Computed values

| Formula | Space group | System | Theory | Remark | Result |
|---|---|---|---|---|---|
| ordered In0.5Al0.25Ga0.25P0.5As0.5 | Fmm2 | iron substitutional on aluminum, 1 out of 4 | DFT-PBEsol | doubtful: the moment doesn't fit the electron count, so bands are partly filled on this k-mesh | net spin moment of the cell 3.924 μB; largest spin moment on one atom 2.762 μB |
| CrF3 (chromium(III) fluoride) | R-3c | neutral chromium self-interstitial, simulation box of 32 atoms | r2SCAN+rVV10 | - | net spin moment of the cell 30 μB; largest spin moment on one atom 4.029 μB |
| GeSi2N4 | Pm | neutral N vacancy (site 1 of 8), 28-atom cell | DFT-PBEsol | - | net spin moment of the cell 0.989 μB; largest spin moment on one atom 0.154 μB |
| K2PtF6 (potassium hexafluoroplatinate(IV)) | P-3 | neutral hydrogen interstitial defect, simulation box of 27 atoms | DFT-r2SCAN | - | net spin moment of the cell 1 μB; largest spin moment on one atom 0.688 μB |
| K2TaSbO6 | P4/mmm | nitrogen substitutional on oxygen (next to 2 Ta), N doping level: 16.7% | DFT-r2SCAN | - | net spin moment of the cell 1 μB; largest spin moment on one atom 0.653 μB |
| SnTiS4 | P-3m1 | indium substitutional on titanium, 1 out of 4 | r2SCAN+D3(BJ) | doubtful | net spin moment of the cell 0.219 μB; largest spin moment on one atom 0.024 μB |
| ordered Mg0.6Zn0.4O | R-3m | neutral magnesium vacancy defect (site 2 of 2), simulation box of 40 atoms | DFT-r2SCAN | - | net spin moment of the cell 2 μB; largest spin moment on one atom 0.269 μB |
| MgCr2O4 (magnesium chromite) | I4_1/amd | neutral chromium vacancy defect, simulation box of 28 atoms | DFT-PBE | - | net spin moment of the cell 2.02 μB; largest spin moment on one atom 3.013 μB |
| In2S3 | R-3c | Ge substituting for In, 1 in 12 | DFT-PBE | doubtful: the moment doesn't fit the electron count, so bands are partly filled on this k-mesh | net spin moment of the cell 0.876 μB; largest spin moment on one atom 0.165 μB |
| argutite (germanium dioxide) | - | phosphorus substitutional on oxygen, 1 out of 16 | r2SCAN+rVV10 | - | net spin moment of the cell 1 μB; largest spin moment on one atom 0.433 μB |
| ordered Hf0.5Zr0.5GeO4 | I-4 | neutral germanium vacancy defect (site 2 of 2), simulation box of 24 atoms | DFT-PBEsol | - | net spin moment of the cell 4 μB; largest spin moment on one atom 0.638 μB |
| HfSTe | - | V substituting for Hf in a sheet, under +2% of biaxial strain in its plane, 14.3% V | DFT-PBE | doubtful: the moment doesn't fit the electron count, so bands are partly filled on this k-mesh | net spin moment of the cell 2 μB; largest spin moment on one atom 1.835 μB |
| ordered Si0.75Ge0.25O2 | R-3 | antimony substitutional on silicon, 1 out of 6 | DFT-PBEsol | doubtful: the moment doesn't fit the electron count, so bands are partly filled on this k-mesh | net spin moment of the cell 0.782 μB; largest spin moment on one atom 0.246 μB |
| MoSe2 (molybdenum diselenide) | - | phosphorus substitutional on selenium in a sheet, P doping level: 12.5% | DFT-r2SCAN | doubtful | net spin moment of the cell 1 μB |
| half-Heusler zirconium nickel tin | - | copper substitutional on nickel, Cu doping level: 25% | RPBE | doubtful | net spin moment of the cell 0.000 μB; largest spin moment on one atom 0.000 μB |
| ordered MgTe0.25Se0.75 | P-43m | chlorine substitutional on selenium, 1 out of 12 | HSE06+D3(BJ) | doubtful | net spin moment of the cell 1 μB |